Simulation summary

1. transition state 2 along the aqueous HF pathway cleaving Ti-O in TiF3-OSi(OH)3, a cluster representing a silicate of Ti, 3 further explicit waters, etchant at 1 mol/L, a path on which the metal first binds the new group; at this point: H transfer: ωB97M-V/SMD//B3LYP-D4 Ti(central)–O(leaving) Wiberg index 0.45, IAO charge on the central Ti atom 1.65 e, IAO charge on the leaving O -0.93 e
2. the second intermediate in the aqueous cleavage of the Ti-O bond of Ti(OH)3-OTi(OH)3 (a cluster model of TiO2) by HF2⁻, 2 further explicit waters, etchant at 1 mol/L, a path on which the metal first binds the new group; at this point: with the bond whole and a new group other than water on the metal: ωB97M-V/SMD//B3LYP-D4 Ti(central)–O(leaving) Wiberg index 0.58, IAO charge on the central Ti atom 1.44 e, IAO charge on the leaving O -0.77 e